At the optB88-vdW level, SrAs$_{2}$Se$_{2}$S$_{2}$ (#1) shows an enthalpy of formation of -0.7 eV/atom.
According to RPA@r²SCAN, TlPtNb (#216) has an enthalpy of formation of -0.2 eV/atom.
According to DFT (r2SCAN), VMg$_{3}$O$_{4}$ (#65) (remark: not the ground state) has an enthalpy of formation of -2.8 eV/atom.
According to DFT (r2SCAN), Ni$_{2}$Lu$_{2}$Te (#187) has an enthalpy of formation of -0.8 eV/atom.